Simulation summary

Sc-doped rutile TiO$_{2}$ with 2 Sc replacing Ti and 1 O vacancy per 8 formula units, lowest-energy config. found, fully strained (101) epi film on IrO$_{2}$, SG P1
functional: PBEsol
remark: not checked against measurements; the film keeps a shear from its dopants' order
in-plane epitaxial strain applied through basal lattice constant a (positive for tension): -3.75 %
in-plane epitaxial strain applied through c (positive for tension): 3.66 %